{"formula": "amorphous ternary oxide containing indium and gallium in a mole ratio of 1 to 1", "case": "O atom (bonded to 5 In; 3.68 Å from the defect) at an O vacancy (charge +2; the missing O was bonded to 2 In and 2 Ga; nearest metals Ga at 2.0 Å, Ga at 2.1 Å, In at 2.4 Å, In at 2.5 Å and Ga at 3.2 Å)", "xc": "LAK on r2SCAN geometries", "remark": "such values missed their lab check; a learned potential made the glass", "¹⁷O quadrupolar coupling constant C_Q [MHz]": 2.19}